Computed values

We ran DD-r2SCAN + one-dimensional multiphonon theory with HSE06 coupling on F on O's site next to Ti on Hf's site in monoclinic HfO2 [P21/c] (on the O site with 3 Hf neighbours at a mean 2.08 Å, net spin 1 μB at charge 0 and 2 μB at charge -1) (remark: from an extrapolated curve; such values missed their lab check badly, and real capture can be far faster) and found that its direct MPE electron capture cross section at 300 K (initial charge 0) is 1.1e-14 cm².